gaseous TiH3Cl⁺, doublet, rearranged, cation of: chlorotrihydridotitanium by ωB97X-D3(BJ) => shortest Ti–H distance 1.656 Å, distance between Ti and Cl 2.117 Å